Simulation summary

Calculations on a neutral P-on-Fe antisite in ThFe4P12 (Im-3) (34-atom cell) with TPSS yield a calculated maximum bandgap in the neighbourhood of the Fermi energy of 0.548 eV and a calculated energy gap between occupied and unoccupied states of 0.000 eV.
With DFT-PBEsol, we obtain for Ba<sub>3</sub>CrO<sub>5</sub> (I4/mcm, tetragonal) (remark: doubtful) a calculated maximum bandgap in the neighbourhood of the Fermi energy of 1.024 eV.